DFT results

r²SCAN predicts that tetragonal Mg-Ag compound Mg4Ag (space group I4/m, #87) has an average Bader charge of Mg of 0.73 e and an average Bader charge of Ag of -2.92 e.
r2SCAN+U gives trigonal thallium lead nickel fluoride Tl3PbNi2F9 (space group P-3m1, #164) an average Bader charge of Tl of 0.88 e, an average Bader charge of Pb of 1.60 e, an average Bader charge of Ni of 1.49 e and an average Bader charge of F of -0.80 e.
r2SCAN+rVV10 gives triclinic C16H12BrMnN2O3S (space group P-1, #2) an average Bader charge of Br of -0.59 e.
r²SCAN predicts that SrYS2 (space group P4/mmm) has an average Bader charge of Sr of 1.43 e, an average Bader charge of Y of 1.80 e and an average Bader charge of S of -1.61 e.
r²SCAN predicts that tetragonal strontium nickel zinc arsenide Sr2Ni4ZnAs3 (space group P-4m2, #115) has an average Bader charge of Sr of 1.36 e, an average Bader charge of Ni of -0.16 e, an average Bader charge of Zn of 0.13 e and an average Bader charge of As of -0.73 e.
r²SCAN predicts that hexagonal Y-Sc-Al compound YScAl (space group P-62m, #189) has an average Bader charge of Y of 1.33 e, an average Bader charge of Sc of 1.15 e and an average Bader charge of Al of -2.48 e.
r²SCAN gives cubic Eu2ScSbO6 (space group Fm-3m, #225) an average Bader charge of Eu of 1.61 e, an average Bader charge of Sc of 2.10 e, an average Bader charge of Sb of 3.10 e and an average Bader charge of O of -1.40 e.
r²SCAN predicts that monoclinic hafnium zirconium palladium phosphide Hf2ZrPd4P4 (space group Pm, #6) has an average Bader charge of Hf of 1.82 e, an average Bader charge of Zr of 1.70 e, an average Bader charge of Pd of -0.39 e and an average Bader charge of P of -0.95 e.
r²SCAN predicts that monoclinic La-Co compound La5Co2 (space group C2/c, #15) has an average Bader charge of La of 0.67 e and an average Bader charge of Co of -1.68 e.
r²SCAN predicts that hexagonal strontium rhodium germanide SrRh3Ge2 (space group P6/mmm, #191) has an average Bader charge of Sr of 1.41 e, an average Bader charge of Rh of -0.60 e and an average Bader charge of Ge of 0.19 e.
r²SCAN predicts that trigonal Y6FeSi2S14 (space group P3, #143) has an average Bader charge of Y of 2.05 e, an average Bader charge of Fe of 1.09 e, an average Bader charge of Si of 2.72 e and an average Bader charge of S of -1.34 e.
r²SCAN gives tetragonal Sc-Hf-Rh-Ga compound ScHfRhGa (space group P4mm, #99) an average Bader charge of Sc of 1.50 e, an average Bader charge of Hf of 1.42 e, an average Bader charge of Rh of -1.74 e and an average Bader charge of Ga of -1.19 e.
r²SCAN predicts that monoclinic zirconium carbide Zr4C3 (space group C2/m, #12) has an average Bader charge of Zr of 1.60 e and an average Bader charge of C of -2.14 e.
r²SCAN predicts that Fe2Pt8Ga (space group C2/m) has an average Bader charge of Fe of 0.97 e, an average Bader charge of Pt of -0.36 e and an average Bader charge of Ga of 0.94 e.
r2SCAN+rVV10 predicts that cubic barium bismuth phosphide Ba8BiP4 (space group F-43m, #216) has an average Bader charge of Ba of 1.25 e, an average Bader charge of Bi of -1.90 e and an average Bader charge of P of -1.92 e.
r²SCAN gives trigonal barium calcium hydride Ba2CaH6 (space group P-3m1, #164) an average Bader charge of Ba of 1.44 e, an average Bader charge of Ca of 1.48 e and an average Bader charge of H of -0.73 e.
r2SCAN+rVV10 predicts that monoclinic C4H10Bi (space group P2_1/c, #14) has an average Bader charge of C of -0.15 e, an average Bader charge of Bi of 0.58 e and an average Bader charge of H of 0.00 e.
r2SCAN+rVV10 predicts that orthorhombic rubidium manganese uranium selenide RbMnUSe3 (space group Cmcm, #63) has an average Bader charge of Rb of 0.82 e, an average Bader charge of Mn of 0.94 e, an average Bader charge of U of 1.84 e and an average Bader charge of Se of -1.20 e.
r2SCAN+U gives monoclinic strontium chromium fluoride Sr2CrF8 (space group C2/m, #12) an average Bader charge of Sr of 1.74 e, an average Bader charge of Cr of 2.35 e and an average Bader charge of F of -0.73 e.
r²SCAN predicts that Ti2VIr (space group P42/mmc) has an average Bader charge of Ti of 1.06 e, an average Bader charge of V of 0.63 e and an average Bader charge of Ir of -2.74 e.
r²SCAN gives Tl2(HF2)2F (space group P-1) an average Bader charge of Tl of 1.16 e, an average Bader charge of H of 0.73 e and an average Bader charge of F of -0.76 e.
r2SCAN+rVV10 gives monoclinic C14H13AgClN5O4 (space group P2_1/m, #11) an average Bader charge of Ag of 0.62 e, an average Bader charge of C of 0.31 e, an average Bader charge of O of -1.05 e, an average Bader charge of N of -1.11 e, an average Bader charge of H of 0.11 e and an average Bader charge of Cl of 3.27 e.
r2SCAN+rVV10 predicts that trigonal Ba2CaPo3 (space group P-3m1, #164) has an average Bader charge of Ba of 1.37 e, an average Bader charge of Ca of 1.47 e and an average Bader charge of Po of -1.40 e.
r²SCAN predicts that Mo2NiRh (space group Pmmn) has an average Bader charge of Mo of 0.57 e, an average Bader charge of Ni of -0.37 e and an average Bader charge of Rh of -0.77 e.